Crystal, Space group, Functional, Remark, Result
K2Co2(SO4)3, "P21, no. 4", PBEsol+U, -, "frequency of the strongest infrared line 1069 cm⁻¹; strength of the strongest infrared line 1279 km/mol per formula unit; strength per volume of all the infrared lines 48.67 km/mol per Å³; share of the strongest infrared line in the strength of all 11 %; highest vibration at Γ, without the longitudinal shift 1203 cm⁻¹"
Zn3Ni13O16, "Im-3m, no. 229", r2SCAN+U, -, "frequency of the strongest infrared line 370 cm⁻¹; strength of the strongest infrared line 17082 km/mol per formula unit; strength per volume of all the infrared lines 61.57 km/mol per Å³; share of the strongest infrared line in the strength of all 94 %; highest vibration at Γ, without the longitudinal shift 530 cm⁻¹"
CeV4O12, Pbcn, DFT (r2SCAN), -, "frequency of the strongest infrared line 785 cm⁻¹; strength of the strongest infrared line 8946 km/mol per formula unit; strength per volume of all the infrared lines 101.98 km/mol per Å³; share of the strongest infrared line in the strength of all 30 %; highest vibration at Γ, without the longitudinal shift 1022 cm⁻¹"
BaCo(SO4)2, P4/ncc, PBEsol+U, with a line 89% as strong at 1090 cm⁻¹, frequency of the strongest infrared line 986 cm⁻¹